Calculated properties

Within r2SCAN+rVV10, a loss peak (mostly the Ge-H stretch of GeH2 bonded to two Si; the lower in wavenumber of 2 such) in the infrared difference spectrum (after less before, reacting groups only, field normal to the surface, 20 cm-1 line width) of the step H* + H* → H2(g) (with one atom from each of two neighbouring top atoms that aren't dimerised (SiH-H and GeH-H); each site atom also has an outer H) on Si(001)-(2×1):H surface (2.4 nm² supercell) (remark: not checked against measurements; this method's intensities are noisy on Si and Ge, and weak ones by twofold or more; the product may have lower forms) is found to have a decrease in IR intensity per cell (single-line equivalent, matched by peak height) of 4.0 km/mol.
YAu2Si2 (I4/mmm, tetragonal) (crystal structure from r2SCAN) was studied in hybrid DFT (HSE06), where its ρ₀λ product along a (constant mean free path approximation) equals 18.8 ×10⁻¹⁶ Ω m², its resistivity–mean free path product for transport along c, constant-λ approximation equals 16.7 ×10⁻¹⁶ Ω m² and its product of bulk resistivity and electron mean free path ρ_0λ (constant λ, conductivity averaged over directions) equals 18.0 ×10⁻¹⁶ Ω m².
the product complex of the gas-phase silylation RhCp(CO)2 + SiH4 → Rh(SiH3)(CO)2 + CpH (singlet state) was studied in PBE0-D3(BJ)//ωB97X-D3(BJ) (remark: not checked against measurements), where its H(298 K) − ΣH(free reactants, 298 K) equals 13.6 kJ mol⁻¹.
An interstitial platinum atom (Pt_i) in ferroelectric orthorhombic zirconium dioxide was studied in hybrid DFT (HSE06) (remark: a lower state may be missing; spin-orbit coupling matters here, and is left out; less sure for a partly filled d or f shell; the host's gap may be too narrow; this method missed its lab check), where its (4+/2+) CTL above the VBM equals 1.80 eV, its (4+/2+) CTL below the CBM equals 3.73 eV, its (2+/0) CTL above the VBM equals 3.13 eV and its (2+/0) CTL below the CBM equals 2.40 eV.
A Ga atom (bonded to 3 C, and to 3 Ru of the surface) of intact adsorbed GaMe3 on pristine Ru(0001) (areal coverage of 0.99 per square nanometer) was studied in r2SCAN on r2SCAN+rVV10 geometries (remark: at best metastable, as a reacted form is lower), where its ground-state Bader charge of Ga equals 1.06 e, its Bader charge of Ga with the core hole (hole charge included) equals 1.16 e and its Bader electrons gained by the adsorbate upon core-hole creation (overestimates the charge transfer) equals 0.76.
Within transition-state theory with Eckart tunneling on ωB97M-V//ωB97X-D3(BJ), the gas-phase activation of HI by Ir(acac)(CO)2 to give the oxidative-addition product IrH(acac)I(CO)2 (acac: acetylacetonate) (remark: this method missed its lab check on rates; may be far slower at low pressure) is found to have a base-10 logarithm of the limiting high-pressure rate constant k_∞ in cm³ molecule⁻¹ s⁻¹ at 100 °C of -18.2, a base-10 logarithm of the limiting high-pressure rate constant k_∞ in cm³ molecule⁻¹ s⁻¹ at 200 °C of -17.2, a base-10 logarithm of the limiting high-pressure rate constant k_∞ in cm³ molecule⁻¹ s⁻¹ at 300 °C of -16.6 and a base-10 logarithm of the limiting high-pressure rate constant k_∞ in cm³ molecule⁻¹ s⁻¹ at 400 °C of -16.1.
Within HSE06 on r2SCAN+rVV10 geometries, Al-doped monoclinic Hf0.5Zr0.5O2 (P21/c) with Al on 6.25% of cation sites and charge-compensating vacancies on 1.56% of O sites (zero pressure, one Hf15Zr15Al2O63 SQS) (remark: not checked against measurements) is found to have a highest occupied level relative to that of the polar Pca2_1 phase, aligned at the anions of 0.06 eV and a conduction-band offset relative to the polar Pca21 phase (anion-aligned) of 0.24 eV.
Within DFT (r2SCAN), an O atom (bonded to 3 In and 1 Zn; 3.22 Å from the defect) at an O vacancy (charge 0; the missing O was bonded to 2 In and 1 Ga; nearest metals In at 1.5 Å, In at 1.6 Å, Ga at 2.9 Å, Ga at 3.1 Å and In at 3.4 Å) in amorphous phase of In-Ga-Zn-O with 3:1:2 cation stoichiometry (remark: such values missed their lab check; a learned potential made the glass; it may ionize in a larger cell; includes a lasting rearrangement of the glass) is found to have an oxygen-17 quadrupolar coupling C_Q of -1.91 MHz and a quadrupolar asymmetry parameter η_Q of 0.65.
the gas-phase reaction ReI6 → ReI5 + I was studied in PBE0-D3(BJ) (remark: the functionals disagree widely; a species has a lower, rearranged form), where its DH_298 (bond dissociation enthalpy) equals 35.5 kJ mol⁻¹ and its entropy of reaction, ΔS_rxn (T = 298 K, P = 1 bar) equals 123 J/(mol K).
Within r2SCAN+rVV10, an inhibitor layer of N,N-dimethylaniline (bound by PhNMe2 → C8H10N* + ½ H2) on bare TiN(100) (1.78 nm² cell, 0.6 molecules per nm²) (remark: its electronic state is in doubt) is found to have a work function of 2.89 eV.
Within DFT (r2SCAN), a Zn atom (neighbours O at 1.93, 1.94, 1.94 and 2.33 Å; nearest metal Ga at 2.82 Å; 2.37 Å from the defect) at an O vacancy (charge +2; the missing O was bonded to 2 Ga and 1 Zn; nearest metals Ga at 2.1 Å, Zn at 2.4 Å, Zn at 3.1 Å, Ga at 3.2 Å and Zn at 3.5 Å) in amorphous phase of In-Ga-Zn-O with 1:1:2 cation stoichiometry (remark: not checked against measurements; a learned potential made the glass; without the cell's charged background, about 0.2 eV higher per unit of positive charge; with the core hole its sign may differ) is found to have an initial-state contribution to the Zn 1s binding energy shift from the average over Zn atoms in the defect-free film of 0.68 eV and a ΔE_B(Zn 1s, initial state) with respect to the same site in the defect-free cell of 0.76 eV.
Within r2SCAN-D4//ωB97X-D3(BJ), gaseous Mn(OAc) (name: (acetato)manganese) (remark: the quintet is spin-contaminated, so the true gap may differ much) is found to have a spin-state splitting E_el(quintet) − E_el(septet) of 0.85 eV.
The removal of one surface atom as NiCl2(g) on initially bare NiO(100), after replacing 5.8 O per nm² by 2 Cl each (1.38 nm² cell) was studied in rev-vdW-DF2//r2SCAN+rVV10 (remark: not checked against measurements; a rebuilt layer, which a real surface needn't reach; an upper bound), where its lowest removal energy found among the sites, with any ligands supplied by the surface equals 1.89 eV.
The removal of one surface atom as AlF3(g) on rearranged OH-terminated amorphous Al2O3 after adsorption of 5.4 HF/nm² (surface unit cell of 1.11 nm²) was studied in rev-vdW-DF2//r2SCAN+rVV10 (remark: not checked against measurements; a rebuilt layer, which a real surface needn't reach; an upper bound; one patch of a glass that a learned potential made), where its lowest removal energy found among the sites, with any ligands supplied by the surface equals 3.28 eV.
Within LAK on r2SCAN geometries, a Ga atom (bonded to 4 O; 3.18 Å from the defect) at an O vacancy holding one H (charge -1; as H on metal; the missing O was bonded to 2 In, 1 Ga and 1 Zn; nearest metals Zn at 1.9 Å, Ga at 2.0 Å, In at 2.6 Å, In at 2.8 Å and Ga at 3.2 Å) in low-density a-InGaZnO4 model with ρ = 5.53 g·cm⁻³ (remark: such values missed their lab check; a learned potential made the glass; metals trap two of the electrons, and in HSE06 such forms are almost never as stable as charge +1) is found to have a gallium-71 quadrupolar coupling C_Q of -26.4 MHz.
Within r2SCAN-D4//ωB97X-D3(BJ), the gas-phase dissociative ionization e⁻ + Nb(NtBu)F2 → Nb(NtBu)F + F⁺ + 2 e⁻ (remark: not checked against measurements) is found to have a minimum energy thermochemically required for the reaction at 0 K of 23.97 eV.
WC-type molybdenum phosphide (grain-boundary-free, perfectly rough surfaces (p = 0), orientationally averaged) was studied in r2SCAN + a Boltzmann size-effect model (remark: not checked against measurements; its bulk resistivity comes from a calculation that missed its lab check), where its resistivity at 295 K for a film thickness of 5 nm equals 22.2 uOhm cm, its resistivity at 295 K for a film thickness of 10 nm equals 16.8 uOhm cm, its resistivity at 295 K for a film thickness of 20 nm equals 13.9 uOhm cm and its resistivity at 295 K for a film thickness of 50 nm equals 12.2 uOhm cm.
a pair of neutral K and Xe atoms in vacuum (ΔE = E_pair − ΣE_atom, lowest electronic state identified) was studied in scalar-relativistic PBE0 (remark: not checked against measurements), where its E_int at R = 2 Å equals 8.695 eV, its E_int at R = 2.2 Å equals 4.744 eV, its E_int at R = 2.4 Å equals 2.561 eV, its E_int at R = 2.6 Å equals 1.376 eV, its E_int at R = 2.8 Å equals 0.743 eV and its E_int at R = 3 Å equals 0.409 eV.
Within PW6B95-D3(BJ)//ωB97X-D3(BJ), an intermediate in the gas-phase oxidative addition of SiH2Cl2 to Ru(CH2CHCH2)2 to give RuH(CH2CHCH2)2(SiHCl2) (singlet spin state, old bonds retained alongside the new) (remark: not checked against measurements) is found to have a H(298 K) − ΣH(free reactants, 298 K) of -161.4 kJ mol⁻¹.
Within hybrid DFT (HSE06), an yttrium-for-hafnium substitution (YHf) in m-hafnia (charge 0, spin 1/2, about C1 symmetry, nucleus: Hf with 7 O at 2.04 to 2.22 Å, 2.14 Å from the atom with the most spin, mean of 2 alike) (remark: a lower, rearranged state exists; the isotropic part lacks core polarization) is found to have a Hf-177 isotropic HFCC of -17.6 MHz and a ¹⁷⁷Hf anisotropic hyperfine parameter b (A∥ = a + 2b) of -0.73 MHz.
perovskite (SrTiO3)_4 containing 1 Ti-site Ta and 1 O-site N (space group P4, fully optimized lattice, most stable atomic arrangement found) was studied in r2SCAN+rVV10 (remark: not checked against measurements), where its O-projected weight of the valence band edge equals 0.51, its N-projected weight of the valence band edge equals 0.38, its Ti weight at the conduction band minimum (CBM) equals 0.81 and its Ta weight at the conduction band minimum (CBM) equals 0.13.
Within B3LYP-D4/C-PCM with no outer waters, [Cu(SO4)2(H2O)4]²⁻ dissolved in water (octahedral, doublet, ligand bound by 2 sulfuryl O; ligand, in any protonation state: sulfate) is found to have an O-H bond distance (most positive H) of 0.970 Å, a zero-point energy of 351.3 kJ mol⁻¹ and a CN of Cu of 6.
A Zn atom (bonded to 4 O; 3.18 Å from the defect) at an O vacancy (charge 0; the missing O was bonded to 2 In and 2 Zn; nearest metals Zn at 1.6 Å, In at 2.0 Å, Zn at 2.2 Å, In at 2.6 Å and Zn at 2.7 Å) in In-Zn-O in the amorphous phase (In:Zn at. ratio 1:3) was studied in DFT (r2SCAN) (remark: not checked against measurements; a learned potential made the glass; it may ionize in a larger cell; with the core hole its sign may differ), where its initial-state contribution to the Zn 1s binding energy shift from the average over Zn atoms in the defect-free film equals 0.17 eV and its ΔE_B(Zn 1s, initial state) with respect to the same site in the defect-free cell equals 0.02 eV.
An aluminum-for-silicon substitution (AlSi) in 4H-silicon carbide (P6_3mc, hexagonal) (polytype: 4H, site: Si (hexagonal), charge: -1 e) was studied in DFT (PBEsol), where its Al self-force constant along the softest principal axis equals 18.9 eV/Å², its on-site IFC of Al (intermediate axis) equals 19.6 eV/Å² and its on-site force constant of Al along the stiffest direction equals 19.6 eV/Å².